Crystal	System	Method	Remark	Quadrupole coupling C_Q of ⁶⁷Zn [MHz]
amorphous InGaZnO4	Zn atom (bonded to 5 O; 3.91 Å from the defect) at an O vacancy (charge 0; the missing O was bonded to 1 In and 3 Zn; nearest metals Zn at 1.7 Å, Zn at 1.9 Å, In at 2.0 Å, Zn at 2.5 Å and Ga at 3.5 Å)	LAK on r2SCAN geometries	such values missed their lab check; a learned potential made the glass; it may ionize in a larger cell	24.0